{"compound": "TaNbCN", "space_group": "Pma2", "system": "2 + 2 superlattice", "method": "PBE", "density ρ [g/cm^3]": 11.36, "⟨dNN⟩ [angstrom]": 2.213, "unit-cell edge length a [angstrom]": 5.466, "unit-cell edge length b [angstrom]": 5.269, "c-axis length [angstrom]": 6.086, "N–neighbour distance averaged over the 6 closest atoms [angstrom]": 2.231}
{"compound": "TaTiCo₄Al₂ intermetallic", "space_group": "P4/mmm", "system": "2 + 2 superlattice", "method": "PBE", "density ρ [g/cm^3]": 8.503, "⟨dNN⟩ [angstrom]": 2.513, "unit-cell edge length a [angstrom]": 2.889, "c-axis length [angstrom]": 24.27, "Ti–neighbour distance averaged over the 8 closest atoms [angstrom]": 2.497, "Ta–neighbour distance averaged over the 8 closest atoms [angstrom]": 2.671}